Computed values

Calculations on hexagonal trinickel aluminide (Ni3Al) (P63/mmc, no. 194) with HSE06 (remark: doubtful: it includes the strain energy of another functional's geometry) yield a formation energy from the elements of -0.42 eV/atom. Measurements on Ni3Al (L1_2, Pm-3m) find a formation enthalpy of -37.5 kcal/mol.
Calculations on Sr6TiO8 (Fm-3m) with PBEsol yield a formation energy from the elements of -2.93 eV/atom.
With mBEEF, we obtain for tetragonal scandium rhodium silicide ScRh2Si (I4/mmm, no. 139) (remark: doubtful: it includes the strain energy of another functional's geometry) a formation energy from the elements of -1.00 eV/atom.
With r2SCAN, we obtain for tetragonal Mg2Au2Ag intermetallic (P4/mbm, no. 127) a formation energy from the elements of -0.42 eV/atom.
With PBEsol, we obtain for rhombohedral BaMgAuZn intermetallic (R3m, no. 160) a formation energy from the elements of -0.41 eV/atom.
Calculations on trigonal TlGeSbBr6 (P312, no. 149) with PBEsol yield a formation energy from the elements of -0.77 eV/atom.
With vdW-DF2, we obtain for orthorhombic Sc3Ni3LiZn2Al3 (Imm2, no. 44) a formation energy from the elements of -0.49 eV/atom.
Calculations on hexagonal NbMo3Co3 intermetallic (P-6m2, no. 187) with HSE06 yield a formation energy from the elements of 0.33 eV/atom.
With r2SCAN, we obtain for monoclinic K3MgZn2As3O12 (C2, no. 5) a formation energy from the elements of -1.86 eV/atom.
With PBEsol, we obtain for trigonal calcium nickel copper silicide Ca2Ni3CuSi2 (P3m1, no. 156) a formation energy from the elements of -0.51 eV/atom.
With PBEsol, we obtain for monoclinic cesium rubidium rhodium oxide Cs2Rb2RhO4 (Cm, no. 8) a formation energy from the elements of -1.18 eV/atom.
With PBEsol, we obtain for monoclinic B3AlNAsP2 (Pm, no. 6) a formation energy from the elements of -0.34 eV/atom.